Calculated properties

adsorbate-free Ir(111), C atom (bonded to H and 2 C, and to Ir of the surface; one of 2 alike) of intact adsorbed Pt(MeCp)Me3, areal coverage of 0.98 per square nanometer / r²SCAN+rVV10 / C–H bond length: 1.09 Å / shortest C–C bond length: 1.48 Å / longest C–C bond: 1.52 Å / C–Ir bond length to the surface: 2.15 Å / vertical distance above the highest heavy atom of the adsorbate-free surface: 2.2 Å